{"compound": "post-reactive complex in the gas-phase abstraction reaction of MoOCl₃ with SiCl₃ to give MoOCl₂ and SiCl₄", "system": "2S+1 = 3", "method": "ωB97M-V//ωB97X-D3(BJ)", "remark": "not checked against measurements", "enthalpy minus the summed enthalpies of the isolated reactants, all at 298 K [kJ/mol]": -167.2}
{"compound": "amorphous In-Zn oxide (In:Zn = 2:1)", "system": "O atom (bonded to 4 In; 2.57 Å from the defect) at an O vacancy holding two H (charge 0; as two H on metals; the missing O was bonded to 4 In; nearest metals In at 1.9 Å, In at 2.1 Å, In at 2.4 Å, In at 2.6 Å and In at 3.4 Å)", "method": "LAK on r²SCAN geometries", "remark": "such values missed their lab check; a learned potential made the glass", "¹⁷O quadrupole coupling constant (C_Q) [MHz]": 1.80}
{"compound": "cobalt disilicide", "space_group": "Fm-3m, no. 225", "system": "iridium diffusion by exchange with a vacancy, initial configuration Ir on Si site plus V(Si), ground-state pair has Ir shifted to the Co site", "method": "DFT (r2SCAN)", "net Bader charge of the Ir atom in the transition state [e]": -0.62, "Ir magnetic moment at the saddle point [μB]": 0, "V_rel (saddle point) [Å^3]": 1.6, "d_min(Ir-Co) at the TS [angstrom]": 2.33, "d_min(Ir-Si) at the TS [angstrom]": 2.63}
{"compound": "cubic SrTiO₃ (Pm-3m) with Zr at 3.7% of the Ti positions and a dopant density of 6.2 × 10²⁰ /cm³", "system": "neutral dopants in a periodic supercell, undoped r2SCAN lattice parameters, without SOC", "method": "LAK on r²SCAN geometries", "remark": "not checked against measurements; forms that distort the whole host were lower", "number of itinerant carriers in the host bands per dopant": 0.00}
{"compound": "reaction Rh(acac)(cod)* → Rh(cod)* + acac* on Rh(111) precovered with 23.5 B per nm²", "system": "1.57 nm² cell, acac: acetylacetonate, cod: 1,5-cyclooctadiene", "method": "harmonic transition-state theory on optB88-vdW//rev-vdW-DF2", "remark": "the same calculation in rev-vdW-DF2 missed its lab check on clean surfaces' barriers; the layer has a lower arrangement that the search missed; the barrier may be far too high, as the path may not begin at the reactant's lowest pose; the saddle has no imaginary mode on a rigid slab; the surface itself rearranges; the search may have missed a lower arrangement of the layer; DFT didn't follow the whole path; the saddle is mainly another motion than the bond's breaking; may be too fast, as any rise to the separated fragments isn't counted", "log10 of the reaction probability per incident gas molecule at 300 °C": 0.0}
{"compound": "gaseous Ru(EtCp)(dmpd)", "system": "name: (2,4-dimethylpentadienyl)(ethylcyclopentadienyl)ruthenium (DER)", "method": "G0W0@ωB97X-D3(BJ)//ωB97X-D3(BJ)", "remark": "not checked against measurements", "vertical ionization energy from occupied level 13 (counted from the HOMO, degenerate levels as one) [eV]": 13.1, "vertical ionization energy from occupied level 14 (counted from the HOMO, degenerate levels as one) [eV]": 13.2, "vertical ionization energy from occupied level 15 (counted from the HOMO, degenerate levels as one) [eV]": 13.5, "vertical ionization energy from occupied level 16 (counted from the HOMO, degenerate levels as one) [eV]": 13.9, "vertical ionization energy from occupied level 17 (counted from the HOMO, degenerate levels as one) [eV]": 14.5, "vertical ionization energy from occupied level 18 (counted from the HOMO, degenerate levels as one) [eV]": 15.0}
{"compound": "a-SiO₂ on a-InGaZnO₄", "system": "interstitial O (charge +2; 6.2 Å into the amorphous InGaZnO4 from the interface; nearest its centre are O at 0.0 Å, O at 1.4 Å and Zn at 2.0 Å) in a stack", "method": "PBEsol on HSE06 geometries", "remark": "atoms' shifts narrowly missed their lab check; one small model of the interface; includes a wider rearrangement of the stack; an unsure alignment; atoms move off their sites", "initial-state O 1s binding energy shift due to the defect, for a single atom 1.4 Å from the defect centre [eV]": 4.64, "initial-state Zn 2p binding energy shift due to the defect, for a single atom 2.0 Å from the defect centre [eV]": 0.38, "initial-state O 1s binding energy shift due to the defect, for a single atom 2.3 Å from the defect centre [eV]": 2.38, "initial-state In 3d binding energy shift due to the defect, for a single atom 2.3 Å from the defect centre [eV]": 0.52, "initial-state In 3d binding energy shift due to the defect, for a single atom 2.7 Å from the defect centre [eV]": 0.56, "initial-state O 1s binding energy shift due to the defect, for a single atom 2.9 Å from the defect centre [eV]": 0.48}
{"compound": "HfO2", "space_group": "Pca21", "system": "Sr on Hf's site next to interstitial H, charge -1, C1 symmetry, local vibrational mode: the 3rd highest of 3, a bend or wag of H across its bond to O", "method": "DFT (r2SCAN)", "remark": "the structure may be metastable in r2SCAN; may lie within the host's longitudinal optical band", "harmonic wavenumber [cm⁻¹]": 826}
{"compound": "V_O near the orthorhombic HfO₂(100)/amorphous SiO₂ interface", "system": "3.0 Å into the orthorhombic HfO2 from interface 1, total charge +1, reaction: H in the O vacancy → the vacancy + H on a nearby anion", "method": "r²SCAN + harmonic transition-state theory", "remark": "one path at one site in one model; only H's modes are counted; no tunnelling; not checked against measurements", "forward-rate isotope ratio, H over D, at T = 125 °C": 0.6, "forward-rate isotope ratio, H over D, at T = 400 °C": 0.9, "kH/kD for the reverse reaction at 125 °C": 1.7, "kH/kD for the reverse reaction at 400 °C": 1.6}
{"compound": "Si on Zn's site with added H near the interface of amorphous Al2O3 on ZnO(11-20)", "system": "within ZnO, 2.4 Å from interface no. 1", "method": "hybrid DFT (HSE06)", "remark": "one site in one model", "total spin magnetisation in charge state +3 [μB]": 0.00}
{"compound": "amorphous Ru₄₆W₂₈N₂₆ with one added In atom", "system": "atom relaxed after insertion at the largest voids, unweighted mean over sites", "method": "PBEsol on r²SCAN geometries", "remark": "not checked against measurements; a learned potential made the glass; an estimate, as the glass settled further at some sites", "incorporation energy with respect to bulk In [eV]": 0.69}
{"compound": "amorphous 1:1:4 indium-gallium-zinc oxide", "system": "O atom (bonded to 2 In and 2 Zn at 2.04 to 2.22 Å), defect-free quenched configuration #5", "method": "DFT (r2SCAN)", "remark": "such values missed their lab check; a learned potential made the glass", "¹⁷O quadrupole coupling constant (C_Q) [MHz]": -2.73, "EFG asymmetry parameter η": 0.32}